Calculated properties

cubic TiScO3 (space group Pm-3m), at 4 GPa / DFT-r2SCAN / density of states within about 0.2 eV of the Fermi level: 0.520 states/eV per atom
SiSI2 (space group C2/m) / DFT-PBE / density of states within about 0.2 eV of the Fermi level: 0.449 states/eV per atom
AlB2-type YB2 (space group P6/mmm), -0.75% uniaxial strain along [1-100] / DFT-PBEsol / density of states within about 0.2 eV of the Fermi level: 0.327 states/eV per atom / mean Fermi velocity: 6.096 10⁵ m/s / energy relative to the unstrained cell: 0.894 meV/atom / uniaxial stress, positive in tension: -2.799 GPa
orthorhombic WTaO5 (space group Amm2), under biaxial strain of +1.5% in the (100) plane / DFT-PBEsol / density of states within about 0.2 eV of the Fermi level: 0.482 states/eV per atom / energy relative to the unstrained cell: 10.48 meV/atom / mean in-plane stress, positive in tension: 8.318 GPa
tetragonal InBSb2 (space group P-4m2), under biaxial strain of -2% in the (001) plane / DFT-r2SCAN / density of states within about 0.2 eV of the Fermi level: 0.088 states/eV per atom / energy relative to the unstrained cell: 6.799 meV/atom / mean in-plane stress, positive in tension: -2.122 GPa
PtNi3Si4 (space group Pm), -1.5% uniaxial strain along [010] / DFT-r2SCAN / density of states within about 0.2 eV of the Fermi level: 0.293 states/eV per atom
LiInTe2 (space group R-3m) / DFT-PBEsol (remark: doubtful) / density of states within about 0.2 eV of the Fermi level: 0.226 states/eV per atom
orthorhombic ordered FeS0.25Te0.75 (space group Pmm2), +2% biaxial (100) strain at constant perpendicular cell length / DFT-PBEsol (remark: doubtful) / density of states within about 0.2 eV of the Fermi level: 0.774 states/eV per atom / spin polarisation near the Fermi level: -13.80 % / largest spin moment on one atom: 2.004 μB / energy relative to the unstrained cell: 2.249 meV/atom / mean in-plane stress, positive in tension: 1.000 GPa
trigonal Mn2Pb2Te5 (space group P-3m1) / r2SCAN+rVV10 / density of states within about 0.2 eV of the Fermi level: 0.309 states/eV per atom / spin polarisation near the Fermi level: 83.33 % / largest spin moment on one atom: 4.216 μB
monoclinic Pd3PtGe2Si2 (space group Pm) / DFT-PBEsol / density of states within about 0.2 eV of the Fermi level: 0.253 states/eV per atom
monoclinic Al2CoRu (space group P21), under biaxial strain of -1.5% in the (100) plane / DFT (LDA) / density of states within about 0.2 eV of the Fermi level: 0.757 states/eV per atom / energy relative to the unstrained cell: 6.246 meV/atom / mean in-plane stress, positive in tension: -5.380 GPa
rhombohedral Zn2CuIrY4 (space group R-3m) / DFT-PBEsol / density of states within about 0.2 eV of the Fermi level: 0.553 states/eV per atom
tetragonal Pd3Co3Sb2 (space group P4mm) / DFT (LDA) / density of states within about 0.2 eV of the Fermi level: 0.732 states/eV per atom / spin polarisation near the Fermi level: -33.69 % / largest spin moment on one atom: 0.832 μB
trigonal NbTiZrN3 (space group P3m1), +5.4% [11-20]/[0001] shear strain / optB86b-vdW / density of states within about 0.2 eV of the Fermi level: 0.404 states/eV per atom
tetragonal Ni2SrAs2 (space group P4/nmm) / SCAN / density of states within about 0.2 eV of the Fermi level: 0.607 states/eV per atom
monoclinic W6Nb (space group C2/m), under biaxial strain of +2% in the (001) plane / WC / density of states within about 0.2 eV of the Fermi level: 0.383 states/eV per atom